DFT results

compound  case  functional  remark  free-surface segregation energy from a substitutional site in bulk Al (negative if bound) (solute at its most stable site on either fracture surface) [eV]
Ti-doped Al Σ5 (210)[001] symmetric tilt grain boundary (fcc)  solute coverage of one atom per 0.89 nm²  DFT (r2SCAN)  not checked against measurements; may depend on the cell's size  0.05